- O-terminated TiN(111) with 1 ML O on the sites of the next N layer and H on 1/3 of the O atoms, reaction Ru(C6H6)(chd) → Ru(C6H6)* + chd (Ru(C6H6)(chd) = (benzene)(1,3-cyclohexadiene)ruthenium), 0.93 nm² cell, gas at 10 Pa: transition-state theory on r2SCAN+rVV10 (remark: this method missed its lab check on sticking probabilities; a structure isn't fully relaxed; crowded by its periodic images; its electronic state is in doubt; with estimated vibrations) log10 of the net rate per site in s⁻¹, ignoring competing reactions (150 °C) -21.9, log10 of the net rate per site in s⁻¹, ignoring competing reactions (250 °C) -17.8, log10 of the net rate per site in s⁻¹, ignoring competing reactions (350 °C) -15.0, log10 of the net rate per site in s⁻¹, ignoring competing reactions (450 °C) -12.9
- bare W(110) surface, reaction [C4H9S]* + WOCl4 → Cl* + [C4H9S]WOCl3 at a full inhibitor layer of butanethiol (bound by BuSH → C4H9S* + ½ H2; 6.1 per nm²), less one molecule per cell,, 1.48 nm² cell: r2SCAN+rVV10 (remark: not checked against measurements; the reference layer relaxed to a lower form) reaction energy (from the separated reactants to the separated products) 1.08 eV
- bare Ru(0001), reaction Hf(NMe2)4 → Hf(NMe2)3* + NMe2* (Hf(NMe2)4 = tetrakis(dimethylamido)hafnium) at a full inhibitor layer of 1,2-ethanedithiol (bound by ethanedithiol → C2H5S2* + ½ H2; 3.2 per nm²), less one molecule per cell,, 1.57 nm² cell, gas at 10 Pa: transition-state theory on rev-vdW-DF2//r2SCAN+rVV10 (remark: not checked against measurements; an unconfirmed saddle; the inhibitors move aside, over an unknown barrier; the product can fall back, so it assumes a further step that takes 1 s; with estimated vibrations) log10 of the net rate per site in s⁻¹, ignoring competing reactions (150 °C) -16.2, log10 of the net rate per site in s⁻¹, ignoring competing reactions (250 °C) -17.0, log10 of the net rate per site in s⁻¹, ignoring competing reactions (350 °C) -17.4
- bare Cu(111), reaction [C6H6N]* + TiBr4 → Br* + [C6H6N]TiBr3 at a full inhibitor layer of aniline (bound by aniline → C6H6N* + ½ H2; 5.4 per nm²), 1.48 nm² cell, gas at 10 Pa: transition-state theory on rev-vdW-DF2//r2SCAN+rVV10 (remark: not checked against measurements; a lower path may exist; from a constrained structure, not a true saddle; the final products' energy is unknown; with estimated vibrations) log10 of the net rate per site in s⁻¹, ignoring competing reactions (250 °C) -56.0, log10 of the net rate per site in s⁻¹, ignoring competing reactions (400 °C) -43.6, log10 of the net rate per site in s⁻¹, ignoring competing reactions (550 °C) -35.7
- (101) surface of α-cristobalite SiO₂ with an areal chlorine density of 4.9 nm⁻², reaction Cl* + MoOCl4 → MoOCl5* (bound by one of its O in the place of that Cl), 1.63 nm² cell, gas at 10 Pa: transition-state theory on ωB97M-V//r2SCAN+rVV10 (remark: r2SCAN+rVV10 missed its lab check on sticking probabilities; with estimated vibrations) Arrhenius activation energy of the reaction from the adsorbed state (250 °C) 1.68 eV, log10 of the rate constant of the reaction from the adsorbed state in s⁻¹ (250 °C) -4.8, log10 of the reverse rate constant in s⁻¹ (250 °C) 3.8, log10 of the forward rate per site in s⁻¹, ignoring the reverse reaction (250 °C) -13.2
- amorphous HfO2 with 6.7 OH per nm², reaction C5H10F3OSi* + H* → C5H11F3OSi at a full inhibitor layer of (dimethylamino)dimethyl(3,3,3-trifluoropropyl)silane (bound by SiMe2(C2H4CF3)(NMe2) + H* → SiC5H10F3* + C2H7N; 1.7 per nm²), 1.19 nm² cell: transition-state theory on optB88-vdW//r2SCAN+rVV10 (remark: r2SCAN+rVV10 missed its lab check on layers' densities and losses; one patch of a glass that a learned potential made) Arrhenius activation energy of the forward reaction (250 °C) 0.67 eV, log10 of the rate constant of the forward reaction in s⁻¹ (250 °C) 6.3, Arrhenius activation energy of desorption of the gaseous product (250 °C) 1.62 eV, log10 of the rate constant of desorption of the gaseous product in s⁻¹ (250 °C) 3.9
- Si(100)-(2×1), with one Cl on each dimer atom, reaction Cl* + HfCp(NMe2)3 → NMe2* + Hf(C5H5)Cl(NMe2)2 (HfCp(NMe2)3 = (cyclopentadienyl)tris(dimethylamido)hafnium), 1.18 nm² cell, gas at 10 Pa: transition-state theory on optB88-vdW//r2SCAN+rVV10 (remark: r2SCAN+rVV10 missed its lab check on sticking probabilities; a lower path may exist; an electron probably moves on adsorption) Arrhenius activation energy of the reaction from the adsorbed state (250 °C) 1.23 eV, log10 of the rate constant of the reaction from the adsorbed state in s⁻¹ (250 °C) -1.0
- Si₀.₅Ge₀.₅(100) with OH on each dimer's Si and H on its Ge, on alternate sides of the row, reaction MoO2Cl2 → MoO2Cl* + Cl* (opening one of the surface's Si-Ge bonds), 1.22 nm² cell: HSE06-D3(BJ)//r2SCAN+rVV10 (remark: r2SCAN+rVV10 missed its lab check on barriers; one random arrangement of the alloy; other bonds change too) transition-state energy (relative to the separated reactants) -0.18 eV, largest barrier from a minimum on the path itself 0.72 eV
- amorphous TiO2 with 4.1 OH per nm², carrying the product of Ru(acac)2(CO)2 → Ru(acac)2(CO)* + CO, reaction Ru(acac)2(CO)* + H2 → RuH(acac)(CO)* + Hacac, 1.46 nm² cell, gas at 10 Pa: transition-state theory on optB88-vdW//r2SCAN+rVV10 (remark: not checked against measurements; one patch of a glass that a learned potential made) log10 of the net rate per site in s⁻¹, ignoring competing reactions (150 °C) -10.4, log10 of the net rate per site in s⁻¹, ignoring competing reactions (250 °C) -8.1, log10 of the net rate per site in s⁻¹, ignoring competing reactions (350 °C) -6.5, log10 of the net rate per site in s⁻¹, ignoring competing reactions (450 °C) -5.3
- amorphous Si₃N₄ surface with 4.3 NH₂ nm⁻² and 4.3 NH nm⁻², reaction Ru(tmm)(CO)3 → Ru(tmm)(CO)2* + CO (Ru(tmm)(CO)3 = tricarbonyl(trimethylenemethane)ruthenium) at a full inhibitor layer of phenol (bound by phenol → C6H5O* + H*; 1.7 per nm²), less one molecule per cell,, 1.16 nm² cell: ωB97M-V//r2SCAN+rVV10 (remark: not checked against measurements; its edge-sharing tetrahedra may be unusually reactive; one patch of a glass that a learned potential made; the slab has a lower form) reaction energy (from the separated reactants to the adsorbed products) -0.17 eV, reaction energy (from the separated reactants to the separated products) 0.09 eV
- bare TaN(100) (cubic, distorted), reaction [C2H3O2]* + HfCl4 → Cl* + [C2H3O2]HfCl3* at a full inhibitor layer of acetic acid (bound by AcOH → C2H3O2* + ½ H2; 5.2 per nm²), 1.54 nm² cell, gas at 10 Pa: transition-state theory on rev-vdW-DF2//r2SCAN+rVV10 (remark: not checked against measurements; in the adsorbed product the ligand only bridges to the surface; the ideal slab's distortion is peculiar to this cell; with estimated vibrations) log10 of the reverse rate constant in s⁻¹ (250 °C) -0.1
- amorphous MoO₃, OH coverage 4.1 nm⁻² (native MoOx model), H2 adsorbed on a full inhibitor layer of butylphosphonic acid (bound by BuPO3H2 + OH* → PC4H10O3* + H2O; 3.4 per nm²), 1.46 nm² cell: optB88-vdW//r2SCAN+rVV10 (remark: r2SCAN+rVV10 missed its lab check on layers' densities and losses; one patch of a glass that a learned potential made; the reference surface relaxed to a lower form) molecular adsorption energy (negative if bound) -0.11 eV
- amorphous Ta2O5 with 4.7 OH per nm², reaction Ru(cymene)(chd) → Ru(cymene)* + chd (Ru(cymene)(chd) = (1,3-cyclohexadiene)(p-cymene)ruthenium), 1.27 nm² cell: optB88-vdW//r2SCAN+rVV10 (remark: not checked against measurements; one patch of a glass that a learned potential made; the slab has a lower form) reaction energy (from the separated reactants to the adsorbed products) 0.57 eV, reaction energy (from the separated reactants to the separated products) 1.49 eV, desorption energy of the gaseous product 0.92 eV
- bare (001) surface of tetragonal β-Mo₂N-type W₂N, reaction Hf(NMe2)4 → C8H23HfN4* + H* (by C-H scission, on the surface's metal atoms; Hf(NMe2)4 = tetrakis(dimethylamido)hafnium), 1.46 nm² cell, gas at 10 Pa: transition-state theory on rev-vdW-DF2//r2SCAN+rVV10 (remark: this method missed its lab check on sticking probabilities; its electronic state is in doubt; the slab has a lower form) Arrhenius activation energy of the reaction from the adsorbed state (250 °C) 0.37 eV, log10 of the rate constant of the reaction from the adsorbed state in s⁻¹ (250 °C) 9.7, log10 of the reverse rate constant in s⁻¹ (250 °C) 1.8, log10 of the reaction probability per collision (250 °C) 0.0